HSE06 gives a Si dangling bond (backed by two N and one O) with added Cl near the interface of Si2N2O on Si(001) (3.4 Å into the amorphous Si2N2O from interface 2) (remark: one site in one model; the site was built around H, so may be tight; a lower structure may be missing; not checked against measurements) a binding energy E<sub>b</sub> referenced to an isolated Cl atom, positive for a bound state, with the defect charge unchanged at 0 of 2.47 eV, a binding energy relative to an isolated Cl atom with the Fermi level at the Si valence band maximum (positive = bound) of 0.68 eV, a dissociation energy to release a free Cl atom with the Fermi level at midgap of Si (positive if bound) of 1.24 eV and a dissociation energy to release a free Cl atom with the Fermi level at the CBM of Si (positive if bound) of 1.81 eV.
HSE06 predicts that a dangling Si bond with mixed Si2O back-bonding and added Cl, near the interface of HfO<sub>2</sub>/SiO<sub>2</sub> on Si(001) (0.5 Å into the Si from interface 4, the lower (001) face of Si against SiO2) (remark: one site in one model; the site was built around H, so may be tight; a lower structure may be missing; not checked against measurements) has a binding energy E<sub>b</sub> referenced to an isolated Cl atom, positive for a bound state, with the defect charge unchanged at 0 of 4.35 eV, a binding energy relative to an isolated Cl atom with the Fermi level at the Si valence band maximum (positive = bound) of 4.10 eV, a dissociation energy to release a free Cl atom with the Fermi level at midgap of Si (positive if bound) of 4.35 eV and a dissociation energy to release a free Cl atom with the Fermi level at the CBM of Si (positive if bound) of 4.31 eV.